Relaxed structures from a DFT study of Ge on Si's site at the Si core of the 90° Shockley partial in SiC (F-43m)

They can include metastable forms and reference structures, such as a clean host or a free molecule. Learned potentials proposed many of the starting structures, and made any amorphous part.

The defect in the dipole's cell (C288GeSi287, charge -2), relaxed in r2SCAN:
576
Lattice="15.0888 -15.1411 0.0158 16.9147 15.1411 -0.0209 0 0 12.3218" pbc="T T T"
C 12.054 -10.417 0.01
Si 13.835 -9.777 0.009
C 8.443 -7.883 0.017
C 13.821 -7.885 0.007
Si 15.605 -7.252 0.006
C 15.643 -5.366 0.006
C 20.924 -5.378 0.007
Si 22.696 -4.783 0.023
Si 6.605 -4.7 0.013
Si 17.427 -4.73 0.004
C 22.751 -2.899 0.024
C 27.845 -2.919 0.008
C 6.529 -2.809 0.01
C 12.197 -2.827 0.001
C 17.536 -2.844 0.001
Si 2.874 -2.198 0.011
Si 14.036 -2.2 0.002
C 2.61 -0.31 0.035
C 14.301 -0.316 0.004
Si 0.809 0.32 0.005
Si 6.053 0.359 0.027
C 16.286 2.212 -0.001
C 27.267 2.156 0.005
Si 18.085 2.842 -0.005
Si 29.042 2.83 -0.006
Si 12.834 2.894 0.001
C 18.16 4.736 0.001
C 23.551 4.683 0.029
C 12.872 4.762 0.006
Si 25.351 5.332 0.005
Si 14.637 5.373 0.003
Si 19.954 5.354 0.005
C 9.341 7.242 -0.002
C 14.64 7.254 0.006
C 19.971 7.254 0.003
Si 11.106 7.849 0.02
Si 16.405 7.885 0
Si 21.76 7.887 0.007
C 11.082 9.713 0.048
C 16.365 9.773 -0.004
C 21.734 9.789 -0.004
Si 12.828 10.352 0.006
Si 18.13 10.406 -0.007
C 18.03 12.297 -0.014
Si 14.47 12.906 -0.017
Si 10.924 0.493 0.14
Si 23.54 2.757 0.065
Si 24.519 -2.323 0.171
C 25.057 -0.5 0.606
Si 8.825 0.501 1.171
C 26.591 -0.496 1.316
C 13.051 -12.937 1.547
Si 14.813 -12.294 1.55
C 14.737 -10.407 1.549
C 20.031 -10.366 1.531
Si 16.504 -9.769 1.548
C 11.129 -7.889 1.547
C 16.489 -7.886 1.546
C 21.775 -7.881 1.538
Si 12.928 -7.252 1.549
Si 18.257 -7.245 1.544
C 12.965 -5.355 1.548
C 18.289 -5.367 1.544
C 7.552 -5.302 1.548
Si 9.37 -4.664 1.511
Si 14.77 -4.728 1.545
Si 20.061 -4.748 1.546
C 20.147 -2.867 1.54
C 14.88 -2.84 1.548
C 9.411 -2.737 1.451
Si 11.343 -2.154 1.526
Si 16.694 -2.202 1.541
C 22.172 -0.38 1.491
C 16.941 -0.317 1.526
Si 18.762 0.313 1.498
Si 30.172 0.311 1.512
C 3.262 2.228 1.533
C 13.655 2.219 1.542
C 18.966 2.202 1.529
C 8.454 2.317 1.467
Si 15.435 2.847 1.541
Si 20.795 2.806 1.533
Si 4.985 2.905 1.516
Si 10.208 2.944 1.526
C 15.502 4.737 1.543
C 20.851 4.711 1.543
C 26.245 4.665 1.539
C 10.224 4.794 1.539
Si 6.698 5.404 1.508
Si 11.995 5.377 1.545
Si 17.282 5.366 1.541
C 17.295 7.26 1.541
C 22.669 7.252 1.55
Si 13.752 7.869 1.548
Si 19.075 7.889 1.541
C 13.715 9.748 1.549
C 19.043 9.788 1.536
Si 15.464 10.392 1.537
Si 20.824 10.429 1.535
C 15.37 12.279 1.524
Si 17.109 12.929 1.524
C 16.885 14.82 1.519
Si 11.13 -9.803 1.551
Si 23.545 -7.293 1.551
Si 7.547 -7.233 1.559
C 23.541 -5.445 1.559
Si 25.29 -4.839 1.626
C 3.826 -2.813 1.555
Si 21.919 -2.269 1.554
Si 26.964 -2.331 1.555
Si 5.614 -2.147 1.57
C 5.34 -0.258 1.62
C 11.765 -0.3 1.592
Si 3.482 0.342 1.563
Si 13.512 0.326 1.561
Si 26.266 2.728 1.553
Si 22.656 5.329 1.568
C 11.991 7.242 1.557
C 25.262 -2.996 1.716
C 24.384 2.108 1.657
Si 23.917 0.234 1.868
C 9.1 -0.279 2.896
Si 8.606 -2.109 3.023
C 29.277 -0.338 3.011
Si 21.337 0.271 3.019
Si 27.4 0.264 2.964
Si 7.583 2.947 3.015
C 7.582 4.801 3.043
C 15.715 -12.927 3.089
Si 17.465 -12.285 3.092
C 12.049 -10.424 3.089
C 17.395 -10.403 3.087
Si 13.832 -9.781 3.088
Si 19.149 -9.757 3.081
C 8.444 -7.886 3.096
C 13.821 -7.889 3.086
C 19.129 -7.887 3.083
Si 15.604 -7.254 3.085
Si 20.892 -7.271 3.081
Si 10.238 -7.231 3.085
C 15.643 -5.367 3.084
C 20.901 -5.414 3.085
C 10.259 -5.306 3.072
Si 22.665 -4.843 3.093
Si 12.082 -4.706 3.087
Si 17.427 -4.73 3.083
Si 6.657 -4.641 3.094
C 22.674 -3.018 3.09
C 27.848 -2.905 3.102
C 12.166 -2.808 3.097
C 17.534 -2.847 3.08
C 6.647 -2.673 3.092
Si 2.868 -2.199 3.088
Si 14.029 -2.192 3.091
Si 19.32 -2.22 3.077
C 2.622 -0.308 3.086
C 14.306 -0.312 3.112
C 19.548 -0.333 3.057
Si 0.822 0.322 3.07
Si 10.878 0.346 3.093
Si 16.11 0.32 3.086
C 11.022 2.238 3.061
C 16.293 2.211 3.079
C 21.661 2.159 3.096
C 27.242 2.162 3.065
C 5.826 2.352 3.067
Si 18.092 2.84 3.074
Si 29.03 2.82 3.06
Si 12.8 2.851 3.077
C 12.853 4.734 3.084
C 18.165 4.736 3.079
C 23.549 4.682 3.129
Si 25.351 5.328 3.086
Si 9.346 5.398 3.074
Si 14.626 5.36 3.083
Si 19.961 5.357 3.083
C 14.633 7.244 3.085
C 9.339 7.252 3.083
C 19.98 7.265 3.08
Si 11.109 7.845 3.103
Si 16.401 7.88 3.081
Si 21.774 7.903 3.085
C 11.091 9.698 3.13
C 16.362 9.77 3.077
C 21.765 9.828 3.075
Si 12.827 10.355 3.095
Si 18.127 10.404 3.074
C 18.026 12.295 3.064
Si 14.464 12.915 3.056
Si 6.02 0.501 3.215
Si 23.53 2.759 3.186
Si 24.354 -2.348 3.268
C 23.847 -0.515 3.731
Si 8.114 0.508 4.252
C 22.306 -0.5 4.404
C 26.734 -0.383 4.548
C 13.037 -12.94 4.622
Si 14.807 -12.3 4.628
C 14.733 -10.411 4.629
C 20.03 -10.362 4.63
Si 11.148 -9.781 4.63
Si 16.502 -9.772 4.627
C 11.139 -7.876 4.624
C 16.486 -7.888 4.626
C 21.777 -7.879 4.621
Si 23.546 -7.283 4.638
Si 7.546 -7.234 4.637
Si 12.933 -7.248 4.625
Si 18.254 -7.249 4.623
C 12.97 -5.355 4.622
C 18.284 -5.374 4.624
C 23.543 -5.428 4.645
C 7.552 -5.305 4.632
Si 20.055 -4.761 4.623
Si 9.367 -4.667 4.622
Si 14.773 -4.729 4.625
C 20.133 -2.89 4.621
C 3.808 -2.832 4.623
C 14.886 -2.845 4.624
C 9.404 -2.738 4.62
Si 21.901 -2.325 4.612
Si 26.958 -2.274 4.632
Si 16.697 -2.203 4.62
Si 5.578 -2.149 4.625
C 16.945 -0.318 4.622
Si 3.419 0.333 4.644
Si 13.447 0.337 4.646
Si 18.743 0.316 4.604
Si 30.151 0.308 4.57
C 3.255 2.228 4.621
C 13.644 2.221 4.621
C 18.955 2.207 4.617
C 8.443 2.32 4.55
Si 15.432 2.844 4.618
Si 20.776 2.821 4.621
Si 26.336 2.807 4.638
Si 4.981 2.91 4.619
Si 10.202 2.898 4.599
C 15.5 4.735 4.622
C 20.844 4.722 4.627
C 26.279 4.71 4.622
C 10.219 4.766 4.61
Si 22.649 5.34 4.648
Si 6.7 5.401 4.594
Si 11.99 5.367 4.627
Si 17.281 5.363 4.619
C 11.989 7.234 4.639
C 17.293 7.256 4.62
C 22.667 7.259 4.63
Si 13.751 7.863 4.627
Si 19.074 7.884 4.62
C 13.717 9.739 4.628
C 19.039 9.78 4.614
Si 15.464 10.393 4.616
Si 20.818 10.42 4.614
C 15.369 12.284 4.602
Si 17.109 12.93 4.601
C 16.886 14.822 4.582
Si 25.299 -4.828 4.685
C 25.277 -2.976 4.741
Si 11.301 -2.156 4.653
C 5.163 -0.284 4.671
C 11.582 -0.27 4.695
C 24.556 2.141 4.742
Si 24.986 0.259 4.954
C 7.828 -0.283 5.964
Si 21.51 0.261 6.05
Si 8.326 -2.14 6.095
C 19.638 -0.336 6.103
C 29.361 -0.341 6.127
Si 27.566 0.263 6.082
C 21.692 2.16 6.138
C 5.877 2.256 6.143
Si 7.593 2.933 6.103
C 7.581 4.79 6.129
Si 9.348 5.386 6.149
C 18.029 12.296 6.145
Si 14.47 12.906 6.143
C 15.709 -12.928 6.17
Si 17.459 -12.284 6.172
C 12.054 -10.417 6.171
C 17.394 -10.398 6.168
Si 13.835 -9.777 6.17
Si 19.146 -9.736 6.161
C 8.443 -7.883 6.178
C 13.821 -7.885 6.168
C 19.134 -7.866 6.162
Si 15.605 -7.252 6.167
Si 20.903 -7.25 6.162
Si 10.24 -7.241 6.165
C 15.643 -5.366 6.167
C 20.924 -5.379 6.167
C 10.272 -5.33 6.152
Si 22.696 -4.784 6.183
Si 6.605 -4.7 6.17
Si 12.092 -4.715 6.163
Si 17.427 -4.73 6.164
C 22.751 -2.899 6.185
C 27.845 -2.919 6.168
C 6.528 -2.809 6.163
C 12.198 -2.827 6.162
C 17.536 -2.844 6.162
Si 2.873 -2.199 6.171
Si 14.036 -2.2 6.163
Si 19.331 -2.217 6.153
C 2.608 -0.311 6.187
C 14.301 -0.316 6.164
Si 0.808 0.32 6.162
Si 16.1 0.323 6.152
Si 6.051 0.358 6.162
C 16.286 2.212 6.159
C 27.267 2.156 6.167
C 11.078 2.342 6.154
Si 18.085 2.842 6.156
Si 23.54 2.757 6.226
Si 29.042 2.83 6.155
Si 12.834 2.894 6.161
C 18.16 4.736 6.162
C 23.551 4.683 6.19
C 12.872 4.762 6.167
Si 25.351 5.332 6.166
Si 14.637 5.373 6.164
Si 19.954 5.354 6.166
C 9.341 7.241 6.159
C 14.639 7.253 6.167
C 19.97 7.254 6.163
Si 11.106 7.849 6.181
Si 16.404 7.884 6.161
Si 21.76 7.887 6.167
C 11.082 9.713 6.209
C 16.365 9.773 6.157
C 21.733 9.789 6.157
Si 12.828 10.352 6.167
Si 18.129 10.406 6.154
Si 24.519 -2.323 6.332
Si 10.923 0.492 6.3
C 25.057 -0.5 6.767
Si 8.825 0.503 7.329
C 26.592 -0.495 7.478
C 9.41 -2.735 7.611
C 8.455 2.319 7.628
C 13.052 -12.937 7.708
Si 14.814 -12.295 7.711
C 14.738 -10.408 7.71
C 20.03 -10.359 7.688
Si 11.13 -9.803 7.712
Si 16.505 -9.769 7.709
C 11.129 -7.889 7.708
C 16.489 -7.886 7.707
C 21.776 -7.879 7.699
Si 12.928 -7.252 7.71
Si 23.546 -7.292 7.711
Si 7.546 -7.232 7.719
Si 18.258 -7.245 7.704
C 12.965 -5.355 7.709
C 18.289 -5.367 7.704
C 23.541 -5.444 7.72
C 7.551 -5.299 7.708
Si 9.37 -4.663 7.671
Si 14.77 -4.728 7.706
Si 20.061 -4.748 7.707
C 20.147 -2.867 7.701
C 3.82 -2.822 7.715
C 14.88 -2.839 7.709
Si 21.919 -2.269 7.715
Si 26.964 -2.331 7.716
Si 5.606 -2.158 7.719
Si 11.343 -2.153 7.686
Si 16.694 -2.202 7.702
C 22.172 -0.38 7.651
C 5.303 -0.284 7.72
C 11.769 -0.3 7.75
C 16.941 -0.317 7.687
Si 3.476 0.338 7.717
Si 13.514 0.326 7.721
Si 18.762 0.313 7.658
Si 30.174 0.311 7.673
C 3.264 2.227 7.693
C 13.656 2.219 7.702
C 18.966 2.202 7.69
Si 26.266 2.728 7.714
Si 15.435 2.847 7.702
Si 20.795 2.805 7.694
Si 4.984 2.913 7.673
Si 10.209 2.944 7.686
C 15.502 4.737 7.704
C 20.851 4.711 7.704
C 26.245 4.665 7.7
C 10.225 4.795 7.7
Si 22.656 5.329 7.729
Si 6.698 5.407 7.668
Si 11.996 5.378 7.706
Si 17.281 5.365 7.702
C 11.992 7.242 7.718
C 17.294 7.259 7.702
C 22.669 7.252 7.71
Si 13.752 7.87 7.708
Si 19.074 7.887 7.702
C 13.715 9.748 7.71
C 19.041 9.784 7.697
Si 15.464 10.392 7.698
Si 20.821 10.424 7.696
C 15.371 12.279 7.685
Si 17.11 12.928 7.684
C 16.888 14.82 7.68
Si 25.29 -4.838 7.787
C 24.384 2.108 7.818
C 25.263 -2.995 7.877
Si 23.917 0.234 8.029
C 9.111 -0.279 9.059
Si 27.401 0.264 9.125
C 15.716 -12.928 9.25
C 12.05 -10.424 9.25
C 17.396 -10.403 9.248
Si 13.833 -9.781 9.249
Si 19.149 -9.755 9.242
C 13.822 -7.89 9.247
C 19.13 -7.885 9.244
Si 15.605 -7.254 9.246
Si 20.893 -7.269 9.241
Si 10.238 -7.23 9.245
C 15.643 -5.368 9.246
C 20.901 -5.413 9.246
C 10.258 -5.306 9.232
Si 12.082 -4.705 9.248
Si 17.427 -4.73 9.244
C 17.534 -2.848 9.241
Si 2.869 -2.203 9.25
Si 19.32 -2.22 9.238
Si 8.605 -2.108 9.184
C 2.628 -0.31 9.249
C 19.548 -0.333 9.218
C 29.279 -0.338 9.172
Si 0.825 0.321 9.232
Si 16.111 0.32 9.247
Si 21.337 0.271 9.18
C 11.024 2.239 9.222
C 16.293 2.211 9.239
C 27.243 2.162 9.226
C 5.828 2.408 9.227
Si 18.092 2.84 9.235
Si 29.031 2.82 9.221
Si 12.801 2.851 9.237
Si 7.589 2.963 9.174
C 12.853 4.735 9.245
C 18.165 4.736 9.24
C 7.588 4.813 9.204
Si 25.351 5.328 9.247
Si 9.35 5.404 9.235
Si 14.627 5.36 9.244
Si 19.961 5.357 9.244
C 14.633 7.244 9.246
C 9.342 7.256 9.244
C 19.98 7.264 9.241
Si 16.401 7.879 9.242
Si 21.773 7.902 9.246
C 16.361 9.769 9.238
C 21.763 9.826 9.236
Si 18.126 10.403 9.235
C 18.026 12.294 9.225
Si 14.465 12.915 9.217
Si 17.468 -12.287 9.253
C 8.443 -7.885 9.257
Si 22.665 -4.843 9.254
Si 6.654 -4.639 9.254
C 22.674 -3.017 9.251
C 27.849 -2.905 9.263
C 12.166 -2.808 9.257
C 6.64 -2.669 9.252
Si 14.029 -2.192 9.252
C 14.306 -0.312 9.273
Si 10.887 0.346 9.251
C 21.661 2.159 9.257
Si 23.53 2.759 9.347
C 23.549 4.682 9.29
Si 11.111 7.847 9.264
C 11.092 9.7 9.291
Si 12.828 10.356 9.255
Si 24.354 -2.347 9.429
Ge 6.07 0.482 9.363
C 23.847 -0.515 9.892
Si 8.162 0.511 10.437
C 22.306 -0.5 10.565
C 26.735 -0.382 10.709
Si 30.153 0.308 10.731
C 8.445 2.325 10.711
C 16.889 14.822 10.745
C 13.038 -12.94 10.783
Si 14.808 -12.3 10.789
C 14.734 -10.411 10.79
C 20.029 -10.355 10.795
Si 11.148 -9.78 10.791
Si 16.503 -9.772 10.788
C 11.139 -7.876 10.785
C 16.486 -7.888 10.787
C 21.777 -7.876 10.783
Si 23.547 -7.281 10.799
Si 7.546 -7.233 10.798
Si 12.933 -7.248 10.785
Si 18.255 -7.25 10.785
C 12.97 -5.355 10.783
C 18.284 -5.374 10.785
C 23.543 -5.427 10.806
C 7.551 -5.302 10.793
Si 20.055 -4.761 10.784
Si 25.299 -4.827 10.846
Si 9.367 -4.667 10.783
Si 14.773 -4.729 10.786
C 20.133 -2.89 10.782
C 3.803 -2.841 10.785
C 14.886 -2.844 10.785
C 9.404 -2.738 10.782
Si 21.901 -2.325 10.773
Si 26.958 -2.274 10.793
Si 5.571 -2.158 10.799
Si 11.301 -2.155 10.814
Si 16.697 -2.203 10.781
C 16.944 -0.319 10.783
Si 3.422 0.331 10.812
Si 13.449 0.337 10.807
Si 18.743 0.316 10.765
C 3.258 2.227 10.783
C 13.645 2.221 10.782
C 18.955 2.207 10.778
Si 15.433 2.844 10.779
Si 20.776 2.821 10.782
Si 26.336 2.807 10.798
Si 4.98 2.919 10.781
Si 10.207 2.902 10.76
C 15.5 4.735 10.783
C 20.844 4.722 10.788
C 26.279 4.71 10.783
C 10.221 4.768 10.77
Si 22.649 5.34 10.809
Si 6.7 5.405 10.756
Si 11.992 5.368 10.788
Si 17.281 5.362 10.78
C 11.99 7.235 10.8
C 17.293 7.255 10.781
C 22.667 7.259 10.791
Si 13.752 7.864 10.788
Si 19.073 7.883 10.781
C 13.718 9.74 10.789
C 19.037 9.777 10.775
Si 15.464 10.393 10.777
Si 20.816 10.415 10.775
C 15.37 12.285 10.763
Si 17.111 12.929 10.763
C 25.277 -2.975 10.902
C 5.147 -0.312 10.89
C 11.585 -0.27 10.856
C 24.556 2.141 10.903
Si 24.987 0.26 11.115
C 7.831 -0.284 12.126
Si 21.51 0.261 12.211
Si 27.566 0.263 12.242
C 15.709 -12.928 12.332
Si 17.46 -12.285 12.333
C 17.394 -10.398 12.33
Si 19.146 -9.736 12.325
C 19.134 -7.866 12.326
Si 10.24 -7.242 12.325
Si 20.903 -7.25 12.324
C 10.272 -5.331 12.312
Si 12.092 -4.715 12.324
Si 19.331 -2.217 12.314
Si 8.327 -2.143 12.257
C 19.638 -0.336 12.264
C 29.361 -0.341 12.287
Si 16.1 0.323 12.314
C 21.692 2.16 12.299
C 5.877 2.256 12.304
C 11.078 2.343 12.316
Si 7.592 2.934 12.266
C 7.581 4.791 12.289
Si 9.349 5.386 12.31
